Simulation summary

NaAgFe2Se4 [Cm] by r2SCAN+rVV10 → net magnetic moment 0.00 μB/atom
AgBiS2 [R-3m] by r2SCAN+rVV10 → formation energy -0.33 eV/atom; vs experimental value: AgBiS2 (phase not stated): formation enthalpy -118.6 kJ/mol (298 K, EMF)
MnCuP [P4/nmm] by HSE06+D3 → net magnetic moment 0.00 μB/atom
SrAl2NF5 [Immm] by r²SCAN → formation energy -3.07 eV/atom
Mn8Co3Ni3Cu2 [Pm-3m] by r²SCAN → formation energy -0.19 eV/atom
ScFeH3 [Cmcm] by r²SCAN → formation energy -0.38 eV/atom
ZrAgZn [P63/mmc] by GGA-PBEsol → volume 17.1 Å³/atom
Ge2TeS [R3m] by GGA-PBE → net magnetic moment 0.00 μB/atom
LaOs2Be2 [I4/mmm] by r2SCAN+rVV10 → net magnetic moment 0.00 μB/atom
Ga2Zr5N3 [R-3m] by GGA-PBE → shear modulus 99 GPa, Young's modulus 245 GPa
Ti2W3Ru3 [P4/mmm] by r²SCAN → shear modulus 120 GPa, Young's modulus 314 GPa
Li5SbS [P4/mmm] by r2SCANh → volume 16.7 Å³/atom
TiNi [P-3] by r²SCAN (remark: the magnetic order is undecided) → net magnetic moment 0.00 μB/atom
Li5Mg4Hg [P2/m] by r²SCAN → density 2.79 g/cm³, cohesive energy 1.66 eV/atom, states at Fermi level 0.34 per eV per atom
Ti3Pd3SiP2 [P-62m] by r²SCAN → shear modulus 87 GPa, Young's modulus 225 GPa
CsMg4Bi3 [P4/mmm] by GGA-PBE → net magnetic moment 0.00 μB/atom
Mn2SnBi2 [Ibam] by r²SCAN → volume 24.8 Å³/atom
YRuSi [P4/nmm] by r²SCAN → density 6.30 g/cm³, energy above competing phases -35 meV/atom, cohesive energy 5.91 eV/atom, states at Fermi level 0.58 per eV per atom
Cs4GeO4 [P-421c] by r²SCAN → calculated least direct gap 3.41 eV
Sr2ScTaO6 [I4/m] by HSE → calculated band gap 5.05 eV
Li2(N3)Br [P-4m2] by GGA-PBE → net magnetic moment 0.00 μB/atom
Rb2Si2O5 [Cccm] by the learned potential PET-MAD, at its own relaxed structure and not DFT's → volume, as a learned potential alone relaxes it 17.84 Å³ per atom, formation energy, as a learned potential alone relaxes it -2.666 eV per atom, energy above rivals, as a learned potential alone relaxes it 60 meV per atom
SnOsS [P21/c] by r2SCAN+rVV10 → formation energy -0.12 eV/atom
Y2Ni3Si6 [Cmmm] by r²SCAN → volume 15.2 Å³/atom